With r2SCAN, we obtain for Hf3Ti3N5 [Cm] an E_f of -1.76 eV/atom.
With r²SCAN+rVV10, we obtain for MgCdTeSe [R3m] an E_f of -0.92 eV/atom.
Calculations on LiMg2AlTe4 [I-42m] with r2SCAN yield an E_f of -0.95 eV/atom.
Calculations on YHfGe2 [Pmn2_1] with r2SCAN yield an E_f of -0.80 eV/atom.